Simulation summary

According to r2SCAN+rVV10//rev-vdW-DF2, the reaction CH3CH2C(O)CHCHCHCH* → CH3CH2C(O)CHCHCHC* + H* on Ru(0001) (remark: the same calculation in rev-vdW-DF2 missed its lab check) has an E_TS − E_IS, with the adsorbed reactant as initial state of 0.36 eV.